According to transition-state theory on optB88-vdW//r2SCAN+rVV10, the reaction O-H* + SiH2(NEt2)2 → O-SiH(NEt2)2* + H2 (SiH2(NEt2)2 = bis(diethylamino)silane) on amorphous SiO2 with 4.1 OH/nm² (1.45 nm² supercell, gas pressure 10 Pa) (remark: r2SCAN+rVV10 missed its lab check on sticking probabilities; one patch of a glass that a learned potential made; the adsorbed and transition states count from slightly different forms of the surface; the slab has a lower form; with estimated vibrations) has a log10 of the rate constant of the reaction from the adsorbed state in s⁻¹ (250 °C) of -2.4.

At the transition-state theory on optB88-vdW//r2SCAN+rVV10 level, the reaction [C2H3O2]* + Hf(OtBu)4 → OtBu* + [C2H3O2]Hf(OtBu)3 (Hf(OtBu)4 = tetrakis(tert-butoxo)hafnium) at a full inhibitor layer of acetic acid (bound by AcOH + NH2* → C2H3O2* + NH3; 4.3 per nm²), less one molecule per cell, on a-Si3N4 surface bearing 4.3 NH2 groups and 4.3 NH groups per nm² (1.16 nm² supercell, gas pressure 10 Pa) (remark: not checked against measurements; an unconfirmed saddle; crowded by its periodic images; its edge-sharing tetrahedra may be unusually reactive; one patch of a glass that a learned potential made; the slab has a lower form; with estimated vibrations) shows a log10 of the rate constant of the reaction from the adsorbed state in s⁻¹ (250 °C) of -17.7.